Task: estimate the ωB97X-D3(BJ) result for gaseous W(CO)5(py)⁻ (doublet, anion of: pentacarbonyl(pyridine)tungsten).
Answer: widest angle at tungsten between W–C and W–N bonds 180 °